Relaxed structures from a DFT study of Sc on Al's site next to interstitial N in AlN (P63mc)

They can include metastable forms and reference structures, such as a clean host or a free molecule. Learned potentials proposed many of the starting structures, and made any amorphous part.

A periodic cell (Al149N151Sc, charge +1, net moment 2 μB), relaxed in r2SCAN:
301
Lattice="15.5355 0 0 -7.7677 13.4541 0 0 0 14.9367" pbc="T T T"
Al -0.001 1.786 -0.001
Al 6.212 1.802 -0.001
Al 9.322 1.802 -0.001
Al 4.662 4.484 -0.001
Al 7.767 4.488 -0.001
Al 10.872 4.484 -0.001
Al 6.216 7.175 0.001
Al 9.318 7.175 0.001
Al -4.68 9.868 0.001
Al 4.678 9.868 0.001
Al 7.767 9.866 -0.001
Al -6.218 12.557 0
Al 6.216 12.557 0
N -0.001 6.94 1.801
N -1.722 9.977 1.842
N 1.72 9.977 1.842
N -0.001 1.778 1.899
N 3.103 1.789 1.893
N 6.212 1.805 1.9
N 9.322 1.805 1.9
N 12.431 1.789 1.893
N -1.573 4.43 1.892
N 1.571 4.43 1.892
N 4.66 4.487 1.901
N 7.767 4.49 1.899
N 10.874 4.487 1.901
N -3.096 7.178 1.907
N 3.095 7.178 1.907
N 6.213 7.175 1.902
N 9.321 7.175 1.902
N -4.697 9.87 1.903
N 4.696 9.87 1.903
N 7.767 9.866 1.899
N -6.22 12.556 1.9
N -3.136 12.598 1.893
N -0.001 12.568 1.904
N 3.134 12.598 1.893
N 6.219 12.556 1.9
Sc -0.001 8.952 2.105
Al 1.554 0.892 2.486
Al 4.653 0.92 2.488
Al 7.767 0.918 2.489
Al 10.881 0.92 2.488
Al 13.98 0.892 2.486
Al -0.001 3.564 2.482
Al 3.121 3.567 2.487
Al 6.216 3.597 2.489
Al 9.318 3.597 2.489
Al 12.413 3.567 2.487
Al -1.571 6.206 2.478
Al 1.57 6.206 2.478
Al 4.661 6.278 2.491
Al 7.767 6.279 2.49
Al 10.873 6.278 2.491
Al -3.154 8.981 2.485
Al 3.152 8.981 2.485
Al 6.229 8.967 2.49
Al 9.305 8.967 2.49
Al -4.669 11.668 2.485
Al -1.59 11.724 2.485
Al 1.589 11.724 2.485
Al 4.667 11.668 2.485
Al 7.767 11.658 2.487
N -0.001 8.354 4.154
N 1.556 0.89 4.391
N 4.654 0.932 4.389
N 7.767 0.932 4.39
N 10.88 0.932 4.389
N 13.978 0.89 4.391
N -0.001 3.563 4.394
N 3.131 3.561 4.387
N 6.216 3.604 4.389
N 9.318 3.604 4.389
N 12.403 3.561 4.387
N -1.601 6.17 4.391
N 1.599 6.17 4.391
N 4.655 6.287 4.393
N 7.767 6.284 4.39
N 10.879 6.287 4.393
N -3.1 8.982 4.397
N 3.099 8.982 4.397
N 6.219 8.967 4.392
N 9.316 8.967 4.392
N -4.662 11.664 4.393
N 4.66 11.664 4.393
N 7.767 11.655 4.39
N -1.598 11.777 4.39
N 1.597 11.777 4.39
N -0.001 9.575 4.458
Al -0.001 1.77 4.982
Al 3.105 1.789 4.987
Al 6.211 1.817 4.98
Al 9.323 1.817 4.98
Al 12.429 1.789 4.987
Al -1.588 4.399 4.989
Al 1.587 4.399 4.989
Al 4.664 4.488 4.98
Al 7.767 4.494 4.981
Al 10.871 4.488 4.98
Al -3.1 7.166 4.987
Al 3.098 7.166 4.987
Al 6.215 7.175 4.981
Al 9.319 7.175 4.981
Al -4.688 9.869 4.983
Al 4.686 9.869 4.983
Al 7.767 9.866 4.983
Al -6.221 12.554 4.981
Al -3.148 12.624 4.99
Al -0.001 12.61 4.985
Al 3.147 12.624 4.99
Al 6.22 12.554 4.981
Al -0.001 6.781 5.073
Al -1.744 10.066 5.056
Al 1.743 10.066 5.056
N -0.001 1.785 6.881
N 3.103 1.792 6.885
N 6.211 1.801 6.881
N 9.323 1.801 6.881
N 12.431 1.792 6.885
N -1.554 4.473 6.888
N 1.553 4.473 6.888
N 4.657 4.487 6.88
N 7.767 4.49 6.88
N 10.877 4.487 6.88
N -3.1 7.178 6.887
N -0.001 7.151 6.893
N 3.099 7.178 6.887
N 6.212 7.177 6.88
N 9.322 7.177 6.88
N -4.66 9.867 6.881
N -1.567 9.885 6.9
N 1.566 9.885 6.9
N 4.658 9.867 6.881
N 7.767 9.866 6.881
N -6.216 12.554 6.88
N -3.113 12.566 6.889
N -0.001 12.566 6.888
N 3.111 12.566 6.889
N 6.215 12.554 6.88
Al 1.552 0.892 7.474
Al 4.66 0.908 7.479
Al 7.767 0.914 7.473
Al 10.875 0.908 7.479
Al 13.982 0.892 7.474
Al -0.001 3.572 7.479
Al 3.113 3.582 7.479
Al 6.214 3.595 7.471
Al 9.32 3.595 7.471
Al 12.421 3.582 7.479
Al -1.572 6.262 7.501
Al 1.57 6.262 7.501
Al 4.664 6.278 7.47
Al 7.767 6.281 7.471
Al 10.87 6.278 7.47
Al -3.12 8.965 7.492
Al -0.001 8.971 7.467
Al 3.119 8.965 7.492
Al 6.217 8.969 7.473
Al 9.318 8.969 7.473
Al -4.666 11.663 7.476
Al -1.556 11.689 7.501
Al 1.554 11.689 7.501
Al 4.664 11.663 7.476
Al 7.767 11.659 7.473
N 1.553 0.895 9.371
N 4.662 0.9 9.373
N 7.767 0.903 9.369
N 10.872 0.9 9.373
N 13.981 0.895 9.371
N -0.001 3.582 9.372
N 3.109 3.587 9.372
N 6.214 3.592 9.369
N 9.32 3.592 9.369
N 12.425 3.587 9.372
N -1.553 6.277 9.388
N 1.551 6.277 9.388
N 4.66 6.28 9.367
N 7.767 6.281 9.369
N 10.874 6.28 9.367
N -3.105 8.972 9.384
N -0.001 8.967 9.366
N 3.103 8.972 9.384
N 6.213 8.97 9.369
N 9.321 8.97 9.369
N -4.662 11.661 9.371
N -1.553 11.662 9.389
N 1.552 11.662 9.389
N 4.66 11.661 9.371
N 7.767 11.66 9.37
Al -0.001 1.788 9.963
Al 3.105 1.793 9.962
Al 6.214 1.8 9.962
Al 9.32 1.8 9.962
Al 12.429 1.793 9.962
Al -1.554 4.474 9.963
Al 1.553 4.474 9.963
Al 4.662 4.486 9.961
Al 7.767 4.488 9.96
Al 10.872 4.486 9.961
Al -3.115 7.173 9.964
Al -0.001 7.179 9.979
Al 3.114 7.173 9.964
Al 6.215 7.176 9.96
Al 9.319 7.176 9.96
Al -4.667 9.87 9.963
Al -1.55 9.866 9.978
Al 1.549 9.866 9.978
Al 4.665 9.87 9.963
Al 7.767 9.867 9.96
Al -6.217 12.556 9.962
Al -3.115 12.563 9.964
Al -0.001 12.571 9.968
Al 3.113 12.563 9.964
Al 6.215 12.556 9.962
N -0.001 1.79 11.859
N 3.105 1.793 11.857
N 6.214 1.798 11.858
N 9.32 1.798 11.858
N 12.429 1.793 11.857
N -1.554 4.476 11.854
N 1.553 4.476 11.854
N 4.661 4.486 11.858
N 7.767 4.487 11.858
N 10.873 4.486 11.858
N -3.115 7.174 11.854
N -0.001 7.183 11.89
N 3.113 7.174 11.854
N 6.214 7.176 11.858
N 9.32 7.176 11.858
N -4.665 9.869 11.857
N -1.546 9.863 11.89
N 1.544 9.863 11.89
N 4.664 9.869 11.857
N 7.767 9.867 11.857
N -6.216 12.556 11.859
N -3.113 12.561 11.857
N -0.001 12.568 11.858
N 3.112 12.561 11.857
N 6.214 12.556 11.859
Al 1.553 0.895 12.448
Al 4.66 0.903 12.445
Al 10.875 0.903 12.445
Al 13.981 0.895 12.448
Al -0.001 3.581 12.447
Al 3.11 3.584 12.445
Al 6.215 3.591 12.449
Al 9.32 3.591 12.449
Al 12.424 3.584 12.445
Al -1.57 6.265 12.432
Al 1.569 6.265 12.432
Al 7.767 6.28 12.448
Al -3.122 8.964 12.439
Al 3.121 8.964 12.439
Al 6.217 8.969 12.447
Al 9.317 8.969 12.447
Al -4.664 11.662 12.449
Al -1.556 11.679 12.438
Al 1.555 11.679 12.438
Al 4.663 11.662 12.449
Al 7.767 11.659 12.449
Al 7.767 0.908 12.451
Al 4.666 6.277 12.451
Al 10.868 6.277 12.451
Al -0.001 8.969 12.501
N 1.553 0.894 14.346
N 4.661 0.907 14.341
N 7.767 0.908 14.35
N 10.874 0.907 14.341
N 13.981 0.894 14.346
N -0.001 3.582 14.345
N 3.115 3.581 14.341
N 6.215 3.593 14.347
N 9.319 3.593 14.347
N 12.419 3.581 14.341
N -1.582 6.252 14.319
N 1.581 6.252 14.319
N 7.767 6.28 14.348
N -3.133 8.961 14.331
N 3.132 8.961 14.331
N 6.219 8.967 14.345
N 9.315 8.967 14.345
N -4.662 11.66 14.349
N -1.559 11.692 14.329
N 1.558 11.692 14.329
N 4.661 11.66 14.349
N 7.767 11.659 14.348
N 4.664 6.278 14.351
N 10.87 6.278 14.351
N -0.001 8.966 14.485
Al 3.106 1.792 14.932
Al 12.428 1.792 14.932
Al -1.564 4.461 14.932
Al 1.562 4.461 14.932
Al -0.001 7.069 14.874
Al -3.112 7.17 14.933
Al 3.111 7.17 14.933
Al -1.633 9.917 14.893
Al 1.632 9.917 14.893
Al -3.12 12.577 14.933
Al -0.001 12.572 14.933
Al 3.118 12.577 14.933

A periodic cell (Al149N151Sc, net moment 1 μB), relaxed in r2SCAN:
301
Lattice="15.5355 0 0 -7.7677 13.4541 0 0 0 14.9367" pbc="T T T"
Al -0.001 1.792 0.001
Al 6.212 1.797 0.001
Al 9.321 1.796 0.001
Al 12.427 1.794 -0.001
Al -1.56 4.474 0
Al 1.56 4.474 0
Al 4.661 4.483 0.001
Al 7.767 4.485 0.001
Al 10.873 4.484 0.002
Al 6.215 7.176 0.001
Al 9.319 7.176 0.002
Al -4.674 9.867 0
Al 4.673 9.866 0
Al 7.766 9.866 -0.001
Al -6.217 12.558 0.001
Al -3.114 12.569 0
Al 3.112 12.569 0
Al 6.213 12.558 0
N -0.002 6.959 1.81
N -1.743 9.974 1.81
N 1.744 9.977 1.818
N -0.002 1.786 1.9
N 3.102 1.792 1.894
N 6.214 1.799 1.902
N 9.321 1.799 1.902
N 12.429 1.794 1.898
N -1.572 4.444 1.9
N 1.572 4.441 1.893
N 4.664 4.483 1.902
N 7.769 4.486 1.9
N 10.873 4.487 1.903
N -3.101 7.18 1.907
N 3.104 7.175 1.905
N 6.218 7.174 1.902
N 9.321 7.174 1.903
N -4.706 9.873 1.9
N 4.705 9.87 1.896
N 7.768 9.869 1.898
N -6.223 12.561 1.9
N -3.136 12.597 1.893
N -0.003 12.556 1.906
N 3.131 12.595 1.897
N 6.218 12.56 1.899
Sc 0.026 8.985 2.274
Al 1.553 0.897 2.487
Al 4.652 0.915 2.49
Al 7.766 0.902 2.491
Al 10.88 0.914 2.492
Al 13.98 0.897 2.487
Al 0.003 3.577 2.484
Al 3.118 3.573 2.49
Al 6.218 3.591 2.491
Al 9.32 3.592 2.491
Al 12.418 3.576 2.49
Al -1.557 6.231 2.479
Al 1.562 6.228 2.496
Al 4.663 6.276 2.491
Al 7.77 6.277 2.491
Al 10.877 6.281 2.492
Al -3.151 8.992 2.479
Al 3.157 8.978 2.489
Al 6.231 8.967 2.492
Al 9.305 8.968 2.49
Al -4.669 11.67 2.484
Al -1.594 11.694 2.496
Al 1.585 11.701 2.489
Al 4.667 11.665 2.484
Al 7.766 11.661 2.487
N 0.5 8.479 4.242
N -0.181 9.646 4.241
N 1.551 0.896 4.392
N 4.647 0.937 4.39
N 7.772 0.912 4.392
N 10.882 0.917 4.393
N 13.978 0.896 4.39
N 0 3.572 4.394
N 3.134 3.558 4.39
N 6.223 3.594 4.391
N 9.325 3.596 4.391
N 12.422 3.584 4.392
N 1.629 6.146 4.399
N -1.545 6.256 4.397
N 4.675 6.276 4.392
N 7.777 6.279 4.391
N 10.889 6.288 4.395
N -3.124 8.989 4.397
N 3.175 8.977 4.394
N 6.235 8.967 4.393
N 9.314 8.967 4.392
N -4.676 11.67 4.394
N 1.592 11.714 4.394
N 4.67 11.667 4.391
N 7.764 11.659 4.39
N -1.632 11.794 4.399
Al -0.005 1.782 4.981
Al 3.102 1.792 4.988
Al 6.214 1.803 4.979
Al 9.324 1.803 4.979
Al 12.431 1.797 4.984
Al 1.588 4.404 4.993
Al -1.562 4.454 4.982
Al 4.668 4.482 4.979
Al 7.772 4.488 4.98
Al 10.877 4.491 4.98
Al -3.09 7.186 4.986
Al 3.115 7.164 4.975
Al 6.223 7.174 4.979
Al 9.327 7.176 4.98
Al -4.693 9.875 4.983
Al 1.665 9.93 4.996
Al 4.702 9.876 4.986
Al 7.771 9.868 4.984
Al -6.228 12.56 4.981
Al -3.161 12.629 4.993
Al -0.008 12.57 4.975
Al 3.134 12.589 4.986
Al 6.218 12.56 4.98
Al 0.075 6.916 5.058
Al -1.743 10.062 5.059
N -0.004 1.788 6.882
N 3.102 1.792 6.888
N 6.212 1.796 6.881
N 9.322 1.797 6.88
N 12.429 1.793 6.883
N -1.555 4.478 6.884
N 1.556 4.466 6.895
N 4.661 4.483 6.881
N 7.769 4.486 6.881
N 10.876 4.486 6.88
N -0.001 7.145 6.912
N -3.103 7.179 6.888
N 3.104 7.172 6.882
N 6.216 7.176 6.88
N 9.322 7.177 6.88
N -4.668 9.87 6.884
N -1.582 9.882 6.913
N 1.55 9.865 6.87
N 4.664 9.869 6.886
N 7.767 9.868 6.883
N -6.222 12.558 6.882
N -3.123 12.57 6.895
N -0.005 12.558 6.882
N 3.11 12.561 6.886
N 6.213 12.558 6.88
Al 1.549 0.895 7.475
Al 4.657 0.907 7.48
Al 7.767 0.902 7.466
Al 10.873 0.901 7.472
Al 13.98 0.895 7.473
Al -0.002 3.578 7.477
Al 3.113 3.581 7.48
Al 6.216 3.59 7.47
Al 9.321 3.59 7.47
Al 12.424 3.584 7.473
Al -1.566 6.265 7.493
Al 1.569 6.26 7.494
Al 4.664 6.277 7.466
Al 7.769 6.279 7.47
Al 10.873 6.278 7.469
Al -3.126 8.967 7.493
Al -0.009 8.965 7.457
Al 3.11 8.965 7.47
Al 6.216 8.968 7.472
Al 9.315 8.969 7.473
Al -4.672 11.665 7.477
Al -1.563 11.685 7.494
Al 1.55 11.666 7.47
Al 4.663 11.662 7.473
Al 7.764 11.661 7.473
N 1.551 0.896 9.373
N 4.66 0.901 9.375
N 7.767 0.9 9.365
N 10.872 0.898 9.369
N 13.979 0.896 9.371
N -0.003 3.584 9.372
N 3.11 3.586 9.375
N 6.215 3.589 9.369
N 9.32 3.589 9.369
N 12.425 3.587 9.37
N -1.557 6.275 9.384
N 1.554 6.274 9.384
N 4.662 6.278 9.365
N 7.767 6.279 9.369
N 10.871 6.277 9.366
N -3.113 8.969 9.385
N -0.004 8.968 9.36
N 3.102 8.97 9.369
N 6.213 8.968 9.369
N 9.318 8.968 9.37
N -4.667 11.661 9.372
N -1.558 11.664 9.384
N 1.551 11.657 9.369
N 4.661 11.661 9.369
N 7.765 11.66 9.371
Al -0.003 1.791 9.963
Al 3.105 1.793 9.963
Al 6.215 1.797 9.96
Al 9.319 1.796 9.958
Al 12.426 1.793 9.96
Al -1.556 4.477 9.963
Al 1.553 4.476 9.962
Al 4.663 4.485 9.96
Al 7.768 4.486 9.959
Al 10.872 4.485 9.96
Al -3.115 7.172 9.962
Al -0.002 7.178 9.967
Al 3.112 7.174 9.956
Al 6.214 7.174 9.958
Al 9.319 7.175 9.96
Al -4.67 9.87 9.963
Al -1.553 9.865 9.967
Al 1.547 9.864 9.964
Al 4.661 9.868 9.954
Al 7.765 9.867 9.96
Al -6.219 12.558 9.963
Al -3.116 12.562 9.962
Al 0 12.564 9.956
Al 3.108 12.558 9.954
Al 6.212 12.557 9.962
N 3.113 7.173 11.847
N 4.663 9.869 11.85
N 0 12.565 11.847
N 3.11 12.56 11.85
N -0.002 1.792 11.86
N 3.104 1.793 11.859
N 6.214 1.796 11.858
N 9.32 1.796 11.857
N 12.427 1.793 11.857
N -1.555 4.477 11.855
N 1.552 4.477 11.854
N 4.662 4.485 11.858
N 7.767 4.485 11.858
N 10.873 4.485 11.858
N -3.116 7.172 11.851
N -0.002 7.181 11.873
N 6.214 7.175 11.857
N 9.319 7.175 11.858
N -4.669 9.87 11.855
N -1.55 9.864 11.873
N 1.547 9.864 11.871
N 7.766 9.867 11.857
N -6.218 12.558 11.86
N -3.115 12.561 11.854
N 6.213 12.557 11.859
Al 1.551 0.897 12.45
Al 4.659 0.9 12.447
Al 7.767 0.901 12.45
Al 10.873 0.899 12.445
Al 13.98 0.896 12.449
Al -0.002 3.585 12.449
Al 3.108 3.586 12.447
Al 6.214 3.589 12.449
Al 9.32 3.588 12.449
Al 12.425 3.586 12.448
Al -1.566 6.271 12.434
Al 1.563 6.271 12.433
Al 4.663 6.277 12.45
Al 7.767 6.279 12.449
Al -3.121 8.964 12.434
Al 3.117 8.964 12.434
Al 6.214 8.969 12.445
Al 9.317 8.969 12.448
Al -4.665 11.662 12.45
Al -1.556 11.674 12.433
Al 1.553 11.673 12.434
Al 4.659 11.66 12.446
Al 7.765 11.66 12.449
Al 10.87 6.277 12.451
Al -0.001 8.97 12.485
N 1.552 0.897 14.347
N 4.659 0.905 14.342
N 7.767 0.902 14.349
N 10.874 0.904 14.342
N 13.98 0.897 14.347
N -0.002 3.586 14.347
N 3.113 3.584 14.342
N 6.215 3.589 14.348
N 9.32 3.589 14.348
N 12.422 3.584 14.345
N -1.577 6.261 14.32
N 1.574 6.262 14.319
N 4.664 6.277 14.349
N 7.768 6.278 14.348
N -3.135 8.959 14.32
N 3.132 8.959 14.321
N 6.219 8.967 14.342
N 9.314 8.967 14.345
N -4.664 11.661 14.347
N -1.559 11.688 14.319
N 1.556 11.688 14.321
N 4.659 11.661 14.345
N 7.766 11.66 14.347
N 10.87 6.277 14.351
N 0.001 8.971 14.43
Al 3.106 1.794 14.934
Al -0.001 7.105 14.897
Al -3.11 7.175 14.933
Al 3.108 7.173 14.935
Al -1.616 9.902 14.897
Al 1.615 9.903 14.894
Al -0.003 12.561 14.935

A periodic cell (Al149N151Sc, charge -1), relaxed in r2SCAN:
301
Lattice="15.5355 0 0 -7.7677 13.4541 0 0 0 14.9367" pbc="T T T"
Al -0.001 1.794 0.002
Al 3.107 1.795 -0.001
Al 6.213 1.794 0.003
Al 9.32 1.792 0.003
Al 12.426 1.793 0
Al -1.559 4.478 0
Al 1.558 4.481 0.002
Al 4.659 4.486 0.003
Al 7.766 4.484 0.002
Al 10.872 4.483 0.003
Al 3.102 7.178 0.004
Al 6.211 7.177 0.003
Al 9.317 7.175 0.003
Al -4.67 9.866 0
Al 4.666 9.866 0
Al 7.765 9.866 0
Al -6.215 12.558 0.002
Al -3.109 12.564 0.002
Al -0.001 12.553 0.004
Al 3.109 12.564 0
Al 6.213 12.557 0
N -0.008 6.961 1.814
N -1.744 9.968 1.814
N 1.73 9.969 1.829
N 0 1.788 1.899
N 3.104 1.793 1.894
N 6.215 1.798 1.903
N 9.321 1.796 1.903
N 12.43 1.793 1.896
N -1.574 4.441 1.898
N 1.572 4.444 1.892
N 4.664 4.485 1.903
N 7.767 4.485 1.901
N 10.87 4.484 1.903
N -3.108 7.176 1.904
N 3.102 7.177 1.907
N 6.215 7.176 1.903
N 9.317 7.173 1.903
N -4.709 9.872 1.898
N 4.706 9.875 1.89
N 7.767 9.87 1.896
N -6.22 12.562 1.899
N -3.134 12.595 1.892
N -0.002 12.553 1.907
N 3.136 12.594 1.89
N 6.223 12.563 1.896
Sc 0.015 8.979 2.407
Al 1.555 0.899 2.488
Al 4.653 0.911 2.492
Al 7.767 0.893 2.498
Al 10.882 0.908 2.495
Al 13.982 0.898 2.488
Al 0.004 3.581 2.485
Al 3.115 3.576 2.492
Al 6.215 3.589 2.494
Al 9.317 3.588 2.493
Al 12.418 3.574 2.492
Al -1.56 6.231 2.481
Al 1.554 6.238 2.507
Al 4.656 6.281 2.498
Al 7.765 6.277 2.493
Al 10.874 6.279 2.493
Al -3.152 8.989 2.481
Al 3.153 8.985 2.509
Al 6.227 8.972 2.495
Al 9.303 8.968 2.492
Al -4.665 11.668 2.485
Al -1.589 11.682 2.507
Al 1.589 11.694 2.509
Al 4.669 11.666 2.487
Al 7.768 11.662 2.488
N 0.586 8.453 4.303
N -0.156 9.736 4.303
N 1.553 0.897 4.394
N 4.644 0.938 4.391
N 7.772 0.904 4.395
N 10.894 0.93 4.394
N 13.985 0.902 4.391
N -0.002 3.569 4.395
N 3.133 3.555 4.391
N 6.219 3.592 4.393
N 9.321 3.592 4.393
N 12.42 3.583 4.392
N 1.63 6.129 4.399
N -1.568 6.24 4.394
N 4.668 6.28 4.395
N 7.77 6.277 4.393
N 10.877 6.281 4.395
N -3.149 8.978 4.394
N 3.23 9.002 4.395
N 6.251 8.971 4.394
N 9.312 8.966 4.392
N -4.678 11.67 4.395
N 4.696 11.682 4.391
N 7.773 11.662 4.391
N -1.646 11.802 4.399
N 1.643 11.752 4.395
Al 1.606 9.898 4.941
Al -0.001 1.785 4.983
Al 3.105 1.793 4.99
Al 6.217 1.795 4.978
Al 9.324 1.794 4.977
Al 12.436 1.801 4.986
Al 1.587 4.405 4.995
Al -1.565 4.454 4.983
Al 4.662 4.488 4.978
Al 7.768 4.486 4.98
Al 10.873 4.486 4.98
Al 0.056 6.937 5.032
Al -3.099 7.181 4.982
Al 3.09 7.199 4.961
Al 6.215 7.18 4.977
Al 9.321 7.175 4.98
Al -4.694 9.873 4.983
Al 4.717 9.89 4.989
Al 7.777 9.871 4.986
Al -1.733 10.035 5.032
Al 0.011 12.532 4.961
Al -6.223 12.562 4.983
Al -3.16 12.627 4.995
Al 3.155 12.596 4.989
Al 6.23 12.567 4.982
N -0.001 1.79 6.884
N 3.103 1.792 6.89
N 6.212 1.795 6.882
N 9.323 1.795 6.881
N 12.433 1.795 6.887
N -1.558 4.474 6.886
N 1.556 4.462 6.898
N 4.66 4.484 6.882
N 7.767 4.485 6.881
N 10.873 4.483 6.881
N -0.012 7.134 6.91
N -3.112 7.174 6.887
N 3.101 7.177 6.877
N 6.215 7.178 6.881
N 9.318 7.176 6.881
N -4.673 9.87 6.886
N -1.596 9.878 6.91
N 1.561 9.871 6.867
N 4.678 9.877 6.893
N 7.77 9.871 6.887
N -6.219 12.56 6.884
N -3.126 12.572 6.898
N -0.003 12.553 6.877
N 3.124 12.569 6.893
N 6.222 12.563 6.884
Al -0.003 8.969 7.42
Al 3.107 8.976 7.45
Al 1.558 11.658 7.45
Al 1.551 0.897 7.476
Al 4.658 0.906 7.48
Al 7.768 0.892 7.457
Al 10.876 0.901 7.473
Al 13.983 0.897 7.475
Al -0.002 3.58 7.477
Al 3.113 3.583 7.48
Al 6.214 3.588 7.468
Al 9.319 3.586 7.468
Al 12.423 3.585 7.474
Al -1.568 6.265 7.487
Al 1.563 6.266 7.478
Al 4.656 6.283 7.457
Al 7.764 6.278 7.468
Al 10.869 6.276 7.468
Al -3.126 8.965 7.487
Al 6.218 8.97 7.473
Al 9.315 8.968 7.474
Al -4.669 11.663 7.477
Al -1.561 11.676 7.478
Al 4.669 11.666 7.475
Al 7.768 11.662 7.475
N -0.005 8.968 9.342
N 1.552 0.897 9.375
N 4.66 0.902 9.376
N 7.767 0.9 9.361
N 10.873 0.901 9.371
N 13.981 0.897 9.374
N -0.004 3.584 9.374
N 3.11 3.586 9.376
N 6.214 3.589 9.369
N 9.318 3.588 9.369
N 12.423 3.587 9.372
N -1.563 6.273 9.382
N 1.554 6.274 9.376
N 4.661 6.278 9.361
N 7.766 6.277 9.369
N 10.867 6.275 9.367
N -3.117 8.966 9.382
N 3.107 8.971 9.36
N 6.216 8.967 9.371
N 9.317 8.967 9.372
N -4.667 11.66 9.374
N -1.558 11.665 9.376
N 1.554 11.661 9.36
N 4.665 11.664 9.372
N 7.767 11.661 9.374
Al -0.003 7.181 9.95
Al 3.11 7.178 9.947
Al -1.551 9.863 9.95
Al 1.547 9.863 9.943
Al 4.659 9.867 9.95
Al 0.002 12.56 9.947
Al 3.106 12.557 9.95
Al -0.002 1.793 9.964
Al 3.106 1.794 9.964
Al 6.216 1.795 9.958
Al 9.318 1.794 9.956
Al 12.426 1.793 9.961
Al -1.557 4.479 9.962
Al 1.553 4.481 9.958
Al 4.662 4.487 9.958
Al 7.766 4.485 9.958
Al 10.87 4.483 9.96
Al -3.117 7.171 9.96
Al 6.211 7.174 9.956
Al 9.317 7.174 9.96
Al -4.668 9.868 9.962
Al 7.765 9.866 9.961
Al -6.217 12.558 9.964
Al -3.112 12.56 9.958
Al 6.214 12.558 9.963
N -3.117 7.171 11.85
N 3.112 7.174 11.842
N 4.663 9.868 11.847
N 0 12.563 11.842
N 3.109 12.559 11.847
N -0.001 1.793 11.861
N 3.105 1.794 11.859
N 6.215 1.795 11.857
N 9.318 1.795 11.856
N 12.427 1.793 11.858
N -1.556 4.477 11.855
N 1.552 4.479 11.852
N 4.661 4.486 11.857
N 7.766 4.485 11.858
N 10.871 4.484 11.858
N -0.003 7.18 11.858
N 6.213 7.174 11.856
N 9.318 7.174 11.858
N -4.669 9.869 11.855
N -1.552 9.863 11.858
N 1.547 9.864 11.854
N 7.766 9.867 11.858
N -6.217 12.558 11.861
N -3.114 12.56 11.852
N 6.215 12.558 11.86
Al 4.66 0.898 12.447
Al 7.767 0.896 12.449
Al 10.872 0.896 12.444
Al 13.98 0.897 12.45
Al -0.001 3.588 12.449
Al 3.107 3.588 12.447
Al 6.213 3.588 12.45
Al 9.318 3.586 12.45
Al 12.425 3.586 12.449
Al -1.563 6.274 12.433
Al 1.56 6.276 12.431
Al 4.658 6.28 12.449
Al 7.764 6.278 12.45
Al -3.117 8.965 12.433
Al 3.111 8.966 12.431
Al 6.212 8.969 12.444
Al 9.317 8.969 12.449
Al -4.662 11.661 12.449
Al -1.554 11.668 12.431
Al 1.552 11.667 12.431
Al 4.658 11.66 12.443
Al 7.766 11.66 12.45
Al 1.552 0.897 12.45
Al 10.87 6.277 12.451
Al -0.001 8.97 12.47
N 1.552 0.897 14.347
N 4.66 0.903 14.341
N 7.767 0.899 14.348
N 10.874 0.903 14.34
N 13.981 0.898 14.346
N -0.002 3.587 14.345
N 3.111 3.586 14.341
N 6.214 3.588 14.348
N 9.318 3.587 14.348
N 12.421 3.584 14.344
N -1.576 6.264 14.318
N 1.571 6.266 14.317
N 4.661 6.278 14.348
N 7.765 6.277 14.348
N 10.868 6.276 14.35
N -3.132 8.959 14.318
N 3.125 8.962 14.319
N 6.218 8.967 14.34
N 9.314 8.967 14.344
N -4.663 11.661 14.345
N -1.557 11.683 14.317
N 1.555 11.681 14.319
N 4.661 11.661 14.34
N 7.767 11.66 14.347
N -0.001 8.97 14.399
Al -0.002 7.122 14.909
Al -3.109 7.176 14.933
Al -1.602 9.893 14.909
Al 1.598 9.893 14.914
